Simulation summary

formula	system	functional	remark	result
(0001) surface of β-Si<sub>3</sub>N<sub>4</sub> covered by 6.0 NH<sub>2</sub> and 6.0 NH per nm²	reaction N-H* + Si2Cl6 → N-SiCl3* + SiHCl3 (first ligand exchange; SiCl3 = trichlorosilyl), 1.50 nm² slab cell	ωB97M-V//r2SCAN+rVV10	r2SCAN+rVV10 missed its lab check on barriers; a higher saddle may lie on the way	TS energy vs. separated reactants 0.31 eV; reverse activation energy from the adsorbed products 2.23 eV
amorphous SiO<sub>2</sub> surface bearing 4.1 OH groups per nm²	reaction O-H* + MoOCl4 → O-MoOCl3* + HCl at a full inhibitor layer of acetic acid (bound by AcOH + OH* → C2H3O2* + H2O; 3.4 per nm²), lateral cell area: 1.45 nm²	r2SCAN+rVV10	not checked against measurements; an unconfirmed saddle; one patch of a glass that a learned potential made; the slab has a lower form	apparent activation energy relative to the separated reactants 1.50 eV; activation barrier from the adsorbed state 2.50 eV; change in transition-state energy on inhibition, inhibited minus uninhibited, most favourable site on each surface 1.94 eV
Ta<sub>2</sub>O<sub>5</sub> (amorphous)	reaction Ta-O + H2O → Ta-OH + H-O of one molecule with one Ta-O bond, a single typical 2.05 Å bond between the attacked Ta (bound to 6 O) and the leaving O (bound to 3 Ta, angles to the bond 108° and 124°)	r2SCAN on r2SCAN+rVV10 geometries	barely checked against measurements; a learned potential made the glass; other bonds change too; probably about 0.2 eV too low, to judge by coupled cluster on molecules; the search is unsure in glasses with a metal; the attacked bond doesn't fully break; a higher saddle may lie on the way	transition state energy E<sub>TS</sub> (referenced to the free gas and pristine glass) 1.33 eV; E<sub>TS</sub> − E(lowest state of the molecule beside the bond) 0.87 eV
clean (110) surface of molybdenum	reaction MoCl5 → MoCl4* + Cl* at a full inhibitor layer of acetone (bound by acetone → C3H5O* + ½ H2; 4.6 per nm²), lateral cell area: 1.54 nm²	rev-vdW-DF2//r2SCAN+rVV10	not checked against measurements; from a constrained structure, not a true saddle; the inhibitors move aside, over an unknown barrier	apparent activation energy relative to the separated reactants -0.91 eV